{"compound": "the gas-phase protolysis MoClF3 + HF → MoF4 + HCl", "method": "ωB97X-D3(BJ)", "Mo–Cl bond distance (reacting bond, first reactant) [angstrom]": 2.24, "MBO of the reacting Mo–Cl bond in reactant 1": 1.10, "Mo Hirshfeld charge (first reactant) [e]": 0.91, "r(H-F) for the reacting bond of reactant 2 [angstrom]": 0.93, "H–F Mayer bond order in the second reactant (reacting bond)": 0.97}